Simulation summary

hybrid DFT (HSE06) predicts that cubic PdGa (#221) has a computed band gap of 0.0 eV.